Computed values

r2SCAN run on Mg2 N3 V1 (space group Cmc2₁, no. 36) finished: rms displacement of Mg along the a axis at 298 K = 0.075 angstrom, square root of the b-axis mean-square displacement of Mg at 298 K = 0.074 angstrom, rms vibrational amplitude of magnesium in the c direction at 298 K = 0.095 angstrom, rms displacement of V along the a axis at 298 K = 0.059 angstrom, square root of the b-axis mean-square displacement of V at 298 K = 0.056 angstrom, rms vibrational amplitude of vanadium in the c direction at 298 K = 0.069 angstrom
r2SCAN run on Fe1 Ni1 S4 (space group P2₁/c, no. 14) finished: rms displacement of S along the a axis at 298 K = 0.062 angstrom, square root of the b-axis mean-square displacement of S at 298 K = 0.062 angstrom, rms vibrational amplitude of sulfur in the c direction at 298 K = 0.062 angstrom
r2SCAN run on Ir1 O6 Sr4 (space group R3̄c, no. 167) finished: rms vibrational amplitude of strontium in the c direction at 298 K = 0.076 angstrom, rms displacement of Sr perpendicular to c at 298 K = 0.082 angstrom, rms vibrational amplitude of iridium in the c direction at 298 K = 0.054 angstrom, rms displacement of Ir perpendicular to c at 298 K = 0.060 angstrom, rms vibrational amplitude of oxygen in the c direction at 298 K = 0.079 angstrom, rms displacement of O perpendicular to c at 298 K = 0.089 angstrom
r2SCAN run on ErNiGa2 (space group Cmcm) finished: rms displacement of Ga along the a axis at 298 K = 0.082 angstrom, square root of the b-axis mean-square displacement of Ga at 298 K = 0.094 angstrom, rms vibrational amplitude of gallium in the c direction at 298 K = 0.073 angstrom